Q: What does r2SCAN-L give for Zn₂PbCs₂S₄ in C2/m, #12 (+0.8% isotropic strain within the (001) plane)?
A: The hole mass (harmonic mean over directions) is 1.294 m_e, the energy relative to the unstrained cell is 0.176 meV/atom and the mean in-plane stress, positive in tension is 0.552 GPa.

Task: estimate the GLLB-SC result for ordered In₀.₁₂₅Ga₀.₈₇₅Se₀.₆₂₅S₀.₃₇₅ in P3m1, #156 (at a pressure of 4.5 GPa).
Answer: hole mass (harmonic mean over directions) 0.318 m_e

Q: What does r2SCAN meta-GGA give for orthorhombic ZnSnN2 in Pna21?
A: The hole mass (harmonic mean over directions) is 0.235 m_e.

Q: What does GLLB-SC give for stishovite (SiO₂)?
A: The hole mass (harmonic mean over directions) is 1.277 m_e.